Simulation summary

crystal & symmetry & system & functional & remark & surface energy [J/m2] & measured \\
\hline
HfTiB2 & Pmn21 & (100) surface, 6.2 Å film & PBE & doubtful: it includes the strain energy of another functional's geometry & 2.91 & - \\
W2Ag (11-20) & P-3m1 & 9.3 Å thick layer & LDA & doubtful: it includes the strain energy of another functional's geometry & 2.85 & - \\
CrB-type ScSi & Cmcm & (100) surface, 7.9 Å film & PBE & doubtful: it includes the strain energy of another functional's geometry & 1.86 & - \\
ilmenite cadmium metastannate (11-20) & R-3 & 11.0 Å thick layer & PBEsol & - & 1.21 & - \\
zinc metastannate (0 0 1) & C2/m & 15.3 Å thick layer & r2SCAN & doubtful: it includes the strain energy of another functional's geometry & 1.02 & - \\
Ni2In3 (0001) & P-3m1 & 5.3 Å thick layer & PBEsol & - & 1.14 & - \\
HgZnTe2 (11-20) & P3m1 & 4.5 Å thick layer & SevenNet-l3i5 (machine-learned potential) & - & 0.07 & - \\
NbNiAl2 & I-4m2 & (100) surface, 5.7 Å film & PET-OMat-S (machine-learned potential) & - & 1.80 & - \\
PtCdPb & F-43m & (110) surface, 4.6 Å film & PBEsol & - & 0.80 & - \\
orthorhombic platinum silicide (0 0 1) & Pnma & 6.0 Å thick layer & PET-OMat-S (machine-learned potential) & - & 1.24 & - \\
β-silicon nitride (0001) & - & 4.4 Å thick layer & LDA & doubtful: it includes the strain energy of another functional's geometry & 3.27 & Si3N4 (phase not stated): mean surface energy = 1.8 J/m² (clean powder) \\
Ga5P3As2 (1 0 0) & I-4m2 & 4.0 Å thick layer & r2SCAN & doubtful: it includes the strain energy of another functional's geometry & 0.63 & - \\
Ge3Si6C (0 1 0) & Cm & 3.8 Å thick layer & PET-OMat-S (machine-learned potential) & - & 0.99 & - \\
MoFe2B4 (0 0 1) & Immm & 6.3 Å thick layer & optB86b-vdW & doubtful: it includes the strain energy of another functional's geometry & 2.86 & - \\
B33 ZrNi (0 0 1) & - & 8.1 Å thick layer & revPBE & doubtful: it includes the strain energy of another functional's geometry & 2.00 & - \\
bismuth-I (10-11) & - & 11.3 Å thick layer & LDA & - & 0.40 & Bi (phase not stated): mean surface energy = 0.55 J/m² (523 K, approximate value) \\
B2 CoAl & Pm-3m & (110) surface, 8.0 Å film & revPBE & doubtful: it includes the strain energy of another functional's geometry & 2.01 & - \\
PdTeSe & P3m1 & (11-20) surface, 5.9 Å film & PET-OMAD-S (machine-learned potential) & - & 0.68 & - \\
CdAs (0 1 0) & Pbca & 11.7 Å thick layer & PBEsol & - & 0.53 & - \\
AlCu (0 0 1) & C2/m & 21.6 Å thick layer & r2SCAN & doubtful: it includes the strain energy of another functional's geometry & 1.15 & - \\
tetragonal silver gallium sulfide (1 1 0) & - & 4.0 Å thick layer & PBEsol & - & 0.37 & - \\
GaAlSb2 (0 1 0) & Cm & 8.4 Å thick layer & WC & doubtful: it includes the strain energy of another functional's geometry & 0.56 & - \\
cubic K3Sb & Fm-3m & (110) surface, 8.9 Å film & PBE & doubtful: it includes the strain energy of another functional's geometry & 0.27 & - \\
Hf2ZrTa3N6 (10-10) & P-62m & 9.2 Å thick layer & PBE & - & 2.35 & - \\
zirconium nitride (10-10) & P6_3/mmc & 8.2 Å thick layer & PBEsol & - & 2.37 & - \\
iron distannide (1 0 1) & I4/mcm & 8.1 Å thick layer & r2SCAN & not the ground state; doubtful: it includes the strain energy of another functional's geometry & 0.67 & - \\
Sn4Ge3 (0 0 1) & C2/m & 12.3 Å thick layer & PBE & doubtful: it includes the strain energy of another functional's geometry & 0.26 & - \\
β-Ga2O3 & C2/m & (100) surface, 12.1 Å film & PBE+D4 & doubtful: it includes the strain energy of another functional's geometry & 0.87 & - \\
bcc Fe & Im-3m & (001) surface, 18.5 Å film & PBE & - & 2.52 & Fe (bcc, Im-3m): mean surface energy = 2.1 J/m² \\
InGaNAs (11-20) & R3m & 5.6 Å thick layer & PBE+D3(BJ) & doubtful: it includes the strain energy of another functional's geometry & 0.40 & - \\
TiAl4 (0 0 1) & Immm & 7.0 Å thick layer & PBE & - & 1.33 & - \\
polar orthorhombic hafnium oxide (0 1 0) & Pca2_1 & 5.0 Å thick layer & PBEsol & doubtful: it includes the strain energy of another functional's geometry & 1.72 & - \\